{"compound": "Si–Cl bond cleavage by F⁻ in Si(SiH3)3–Cl (a cluster model of halogen-etched silicon) in aqueous solution", "system": "3 added explicit waters, c(etchant) = 1 mol/L, along the associative path", "method": "ωB97M-V/SMD//B3LYP-D4", "remark": "this method missed its lab check; no saddle was found, so a constrained structure stands in for it", "electronic energy of the second transition state relative to the separated reactants (Si-Cl breaks) [kJ/mol]": -93.3}
{"compound": "the aqueous cleavage of the Ge-H bond of GeH3-H by OH⁻ with N(CH3)4⁺", "system": "3 further explicit waters, etchant at 1 mol/L, its parts already together, associative path", "method": "ωB97M-V/SMD//B3LYP-D4", "remark": "this method missed its lab check; no saddle was found, so a constrained structure stands in for it", "electronic energy of the second transition state relative to the separated reactants (Ge-H breaks) [kJ/mol]": 74.4}